Calculated properties

## CrFeB4 (P-6m2), Mn substituting for Fe, 1 in 4
RPBE results
near-Fermi-level density of states (DOS, window half-width ≈ 0.4 eV): 0.459 states/eV per atom
degree of spin polarisation around EF: -0.20 %
total spin moment per cell: 0.179 Bohr magnetons
largest single-site spin moment (m_max): 0.049 Bohr magnetons

## MgCd2Co3O6 (Cm)
DFT (PBE) results
remark: doubtful
near-Fermi-level density of states (DOS, window half-width ≈ 0.4 eV): 0.518 states/eV per atom

## GeGa2Sb2Te7 (P3m1), Pb substituting for Ga (site 1 of 2), 1 in 8
WC results
near-Fermi-level density of states (DOS, window half-width ≈ 0.4 eV): 0.424 states/eV per atom

## ordered W₀.₅Mo₀.₅N (P3m1, No. 156), neutral nitrogen monovacancy (next to 1 Mo and 3 W), 36-atom cell
DFT (PBE) results
near-Fermi-level density of states (DOS, window half-width ≈ 0.4 eV): 0.665 states/eV per atom